Computed values

Ga4AsPSb2 [I-4, #82] (uniaxial [100] strain of +1%) was studied in DFT-HSE06, where its mean atomic volume equals 25 A^3/atom. Ti3TaGa2C2 [P3m1, #156] was studied in DFT-HSE06, where its computed band gap equals 0.0 eV. Sn3NO4F3 [R3] (at 2.5 GPa) was studied in DFT-HSE06, where its min. optical phonon freq. at Γ (imag. as negative) equals 48.00 cm⁻¹. Within DFT-HSE06, Zr2Ir3In2 [R-3m, #166] is found to have a min. optical phonon freq. at Γ (imag. as negative) of 77.31 cm⁻¹. Within vdW-DF2, AgCdIrH6 [F-43m, #216] is found to have a heat of formation of 0.0 eV per atom. Within DFT (LDA), InSnSb [P3m1, #156] (uniaxial [0001] strain of +0.75%) is found to have a mean atomic volume of 28 A^3/atom. Cu3NbSe3Te [R3m, #160] was studied in PET-OMAD-S+D3(BJ) (machine-learned potential), where its heat of formation equals -0.3 eV per atom. Sc3SeTe2 [Immm, #71] was studied in DFT (LDA), where its mean density of states in a window of roughly ±0.2 eV centred on E_F equals 0.612 states/eV per atom. Within DFT-HSE06, InGa3PBi3 [P3m1, #156] is found to have a min. optical phonon freq. at Γ (imag. as negative) of 23.88 cm⁻¹. Within PET-OMAD-S (machine-learned potential), InAlBSb3 [Pmn2_1, #31] is found to have a mean atomic volume of 26 A^3/atom. half-Heusler MgPtSb was studied in DFT-r2SCAN, where its ρ(300 K) equals 12 micro-ohm cm. Within DFT (LDA), NaMg2AlS4 [I-42m, #121] (remark: doubtful: it includes the strain energy of another functional's geometry) is found to have a heat of formation of -1.4 eV per atom. BaSr5SSe3Te2 [Cm, #8] (uniaxial [100] strain of -2.4%) was studied in DFT-r2SCAN, where its min. optical phonon freq. at Γ (imag. as negative) equals 50.24 cm⁻¹. TiSi2C3 [Imm2, #44] was studied in DFT-r2SCAN, where its computed band gap equals 1.3 eV. Within DFT-r2SCAN, Mo2Co3Ag [P-6m2] (on the lattice of Mo2Co3Ni) is found to have a mean density of states in a window of roughly ±0.2 eV centred on E_F of 0.831 states/eV per atom, a DOS spin polarization near E_F of -21.97 % and a max. atomic spin moment m_s of 1.508 Bohr magnetons. Within DFT (LDA), Li3BiTe4 [Cmmm, #65] is found to have a computed band gap of 0.0 eV. Sr2ZnCdO2Se2 [Cm, #8] was studied in DFT (LDA) (remark: doubtful: it includes the strain energy of another functional's geometry), where its heat of formation equals -1.8 eV per atom. Within DFT-r2SCAN, LaCoSi3 [Fmm2, #42] is found to have a mean atomic volume of 17 A^3/atom. Mg5Au3 [Cmmm] was studied in DFT-r2SCAN, where its heat of formation equals -0.5 eV per atom. Within DFT-r2SCAN, Fe9Ge [C2/m, #12] (5 GPa) is found to have an a-axis length of 12.09 angstrom, a cell length b of 4.008 angstrom, a c-axis lattice parameter of 4.930 angstrom, a density ρ of 8.316 g/cc, a ⟨d_NN⟩ of 2.444 angstrom and a shortest Fe–X distance (X in the first shell) of 2.424 angstrom. Experimentally, Fe0.9Ge0.1 (α solid solution, Im-3m) at ambient pressure has a density of 7.97 g/cm³ (heat treated at 1000 C). La2Ni3P4 [P-4m2, #115] was studied in PET-OMat-S (machine-learned potential), where its stiffness matrix element C44 equals 85.17 GPa, its Voigt-Reuss-Hill Poisson ratio ν_VRH equals 0.245, its v_L (polycrystal) equals 5.792 km/s, its transverse acoustic velocity v_T in polycrystalline form equals 3.366 km/s and its θ_D from the mean sound velocity equals 435.0 K. Within DFT-r2SCAN, NaAg2AlF6 [R-3] (remark: without LO-TO splitting) is found to have a highest optical phonon frequency at Γ of 580 cm⁻¹. NbPt [P4/mmm, #123] was studied in DFT-HSE06, where its computed band gap equals 0.0 eV. Measurements on NbPt (phase not stated) find a band gap of 0 eV (a metal, no gap). WPdPt [Cmcm, #63] ((100) plane strained biaxially by +1.2%) was studied in HSEsol, where its mean atomic volume equals 15 A^3/atom. MgGa2HfO6 [R3, #146] was studied in DFT-r2SCAN, where its mean atomic volume equals 10 A^3/atom. Y2AuGe [Amm2, #38] was studied in DFT-PBEsol (remark: without LO-TO splitting), where its highest optical phonon frequency at Γ equals 188 cm⁻¹. Zr2MoPd [P4/mmm, #123] was studied in BEEF-vdW, where its stiffness matrix element C13 equals 97.10 GPa, its stiffness matrix element C33 equals 203.0 GPa, its stiffness matrix element C44 equals 42.69 GPa, its ħω_p (directional average) equals 4.083 eV, its Drude plasma frequency for light polarized in the basal plane equals 4.084 eV and its ħω_p,c equals 4.080 eV. Within DFT-HSE06, BaB2SiS6 [P1] is found to have a heat of formation of -1.0 eV per atom. TlMgGaI2Br4 [C2, #5] was studied in MS2, where its computed minimum direct band gap equals 2.163 eV. Within r2SCAN+D3(BJ), K2MgH3F [Immm, #71] ((001) in-plane biaxial strain of +2%, no out-of-plane cell relaxation) is found to have a computed band gap of 4.1 eV. Within WC, Hf3Ru3BP2 [P-62m, #189] is found to have a computed band gap of 0.0 eV. Ta2As3P [P1, #1] was studied in MACE-MPA-0 (machine-learned potential), where its highest zone-center phonon frequency of the computed cell equals 326.4 cm⁻¹ and its TaP2–TaAs2 mixing energy (C2/m endmembers as reference) equals 6.564 meV per atom.